Computed values

Within SevenNet-l3i5 (machine-learned potential), a F-for-N substitution in Pd₂Ca₄N in I4/mmm, #139 (sublattice concentration 1/5) is found to have a substitution energy of -4.0 eV. The (11-20) surface of ScAu2AgGa2 in P-3m1 (8.9 Å film) was studied in LDA, where its E_vac − E_F equals 4.6 eV.